1. hydroxylated monoclinic ZrO2(-111), with 4.5 bridging OH per nm², Si atom (in ClH2Si; bonded to 2 H and Cl, and to 2 O of the surface) of the adsorbed product of the step O-H* + SiH2Cl2 → O-SiH2Cl* + HCl, coverage 0.75 per nm²: r2SCAN ΔSCF on r2SCAN+rVV10 geometries (remark: not checked against measurements; the product may have lower forms) Si 2p3/2 binding energy shift with respect to Si bound to 2 H and 2 Cl atoms in gaseous SiH₂Cl₂ -2.69 eV, initial-state contribution to the Si 2p3/2 core-level shift relative to Si bonded to 2 H and 2 Cl in gas-phase SiH₂Cl₂ -1.18 eV, electronic relaxation component of the Si 2p3/2 core-electron binding energy (CEBE) shift from Si coordinated by 2 H and 2 Cl in gas-phase SiH₂Cl₂ -1.51 eV
2. Mo(110) with no preadsorbed species, band of the N-N stretch of NH2 bonded to Mo and N (mixed with the skeletal bend at Mo bonded to 10 Mo and N; one mode per cell) at the reacting site after the step N2H4 → NHNH2* + H* (N2H4 dissociates at a bond to H), slab model with a cell area of 1.1 nm²: r2SCAN+rVV10 (remark: not checked against measurements; the product may have lower forms) infrared intensity per cell for polarization perpendicular to the surface 3.0 km/mol
3. CoCp(CO)2 adsorbed on chlorinated rutile TiO2(110), with 2.6 terminal Cl and 2.6 bridging Cl per nm², coverage 0.87 × 10¹⁴ cm⁻², molecular state: HSE06-D3//r2SCAN+rVV10 (remark: not checked against measurements; depends on the slab's thickness) electronic adsorption energy ΔE_ads, exothermic negative -1.17 eV
4. abstraction Ta(CH₃)₃Cl₂(g) + NH₂(g) → Ta(CH₂)(CH₃)₂Cl₂(g) + NH₃(g): transition-state theory with Eckart tunneling on PBE0-D3(BJ)//ωB97X-D3(BJ) (remark: not checked against measurements) log10 of the high-pressure-limit rate constant (cm³ molecule⁻¹ s⁻¹) at 100 °C -15.8, log10 of the high-pressure-limit rate constant (cm³ molecule⁻¹ s⁻¹) at 200 °C -15.3, log10 of the high-pressure-limit rate constant (cm³ molecule⁻¹ s⁻¹) at 300 °C -14.9, log10 of the high-pressure-limit rate constant (cm³ molecule⁻¹ s⁻¹) at 400 °C -14.6
5. wet-etch step in which aqueous HF₂⁻ breaks the Si-O bond of the SiO₂ cluster model SiF₃-OSi(OH)₃, with 6 extra explicit water molecules and 1 M etchant, via an associative route: r2SCAN-D4/SMD//B3LYP-D4 (remark: this method missed its lab check) TS4 Gibbs energy ΔG referenced to the separate reactants at 25 °C (Si–O bond rupture) -23.7 kJ mol⁻¹, ΔG of the product complex vs. separated reactants (25 °C) -49.4 kJ mol⁻¹
6. clean monoclinic HfO₂(1̄11) surface, intact adsorbed MeSH, θ = 0.76 nm⁻²: r2SCAN on r2SCAN+rVV10 geometries (remark: at best metastable, as a reacted form is lower) adsorbate-induced vacuum level shift relative to the adsorbate-free surface -0.30 eV
7. diamond cubic Si (Fd3̄m, #227), Tiᵢ, net charge 0, S = 1 spin state, roughly trigonal (C_3v): DD-PBE0 on HSE06 geometries (remark: the ground state is unsure) total silicon spin population 1.01 electrons, total titanium spin population 0.99 electrons
8. hydroxylated (0001) surface of hexagonal La₂O₃ with 10.0 OH groups per nm², reaction O-H* + SiH3(NiPr2) → O-SiH3* + HNiPr2 (first ligand exchange), 1.20 nm² simulation cell: r2SCAN+rVV10 d(Si-O) of the new bond, product 1.60 Å
9. gaseous Si(OSiH3)3(cyclo[C(CH2CH3)CHCHCHCH]): ωB97X-D3(BJ) μ 0.65 D
10. anatase-type TiO₂ with 2 substitutional W and 1 vacancy, all on the Ti sublattice, per 16-formula-unit cell, lowest-energy configuration found, zero stress, space group C2, axes of the ideal anatase cell with a ≤ b: LDA (remark: the same calculation in PBEsol on the r2SCAN+rVV10 structure missed its lab check) electronic contribution to the permittivity along a 6.59, ε^∞_bb 6.59, ε∞ along c 5.95
11. cubic PbSe (Fm3̄m, #225), brittle cleavage parallel to the (111) crystallographic plane, interlayer spacing 1.78 Å at the cut, Se termination on one face and Pb on the other: PBEsol on rescaled r2SCAN geometries (remark: not checked against measurements; may be of another magnetic state; may depend on the slab's thickness) relaxed work of separation W_sep in the 1×1 surface cell (both surfaces combined) 1.841 J m⁻², unrelaxed work of separation (both surfaces combined) 2.46 J m⁻²
12. (001)-oriented polar orthorhombic Hf₀.₅Zr₀.₅O₂ (space group Pca2_1) between short-circuited (110)-oriented molybdenum electrodes, 8 cation planes thick, ordered alloy, bcc Mo strained to fit the film, abrupt single-domain model, polarization counted from cubic fluorite, with V in place of all the outermost cations and 1/2 O added for each outermost cation at its top interface: LDA on r2SCAN+rVV10 geometries (remark: not checked against measurements; sensitive to spin) ΦBn(P↑) − ΦBn(P↓), averaged over both interfaces 0.14 eV
13. zincblende GaAs (F4̄3m, #216), (Te_As–O_As) defect complex, charge +1, spin 1/2, about C1 symmetry, nucleus: As with 4 Ga at 2.42 to 2.46 Å, 2.46 Å from the atom with the most spin: PBEsol on HSE06 geometries (remark: this charge is never the stable one; the isotropic part lacks core polarization; in a test radical the isotropic part was over 25% off the all-electron value) ⁷⁵As isotropic hyperfine coupling constant a_iso 40.4 MHz, ⁷⁵As anisotropic hyperfine constant b (A∥ = a + 2b) 14.0 MHz
14. amorphous InGaZnO_x (In/Ga/Zn molar ratio 10/1/1), O atom (bonded to 4 In; 3.57 Å from the defect) at an O vacancy with one H 2.6 Å away (charge -1; as H on metal; the missing O was bonded to 3 In; the metals nearest to the vacant site are In at 1.9 Å, In at 2.2 Å, In at 2.3 Å, In at 2.9 Å and Zn at 3.2 Å): r²SCAN (remark: such values missed their lab check; a learned potential made the glass; it may ionize in a larger cell; metals trap two of the electrons, and in HSE06 such forms are almost never as stable as charge +1) ¹⁷O quadrupolar coupling constant C_Q 1.23 MHz, electric field gradient asymmetry parameter 0.24
15. bare Ni(111), ordered monolayer of the carboxylic acid C13H26O2 (R-COOH → RCOO* + ½ H2, R = dodecyl), 4.81 molecules per nm², 1 per cell: BEEF-vdW on rev-vdW-DF2 geometries (remark: not checked against measurements; uncertain by about 0.2 μB) adsorption-induced change in the spin magnetic moment of the ferromagnetic slab 0.2 μB per molecule
16. perovskite SrTiO₃:Ba,Zr (4 Ba_Sr + 4 Zr_Ti per 8 f.u.), stress-free P1 structure, one SQS configuration, axes of the pseudocubic cell with a ≤ b ≤ c: LDA (remark: not checked against measurements; omits the quantum motion that keeps real SrTiO3 non-polar; includes local shifts around the defects) average Ti polar off-centering along a 0.052 Å, avg. Ti polar shift ∥ b 0.109 Å, mean polar off-centring of titanium along the c axis 0.062 Å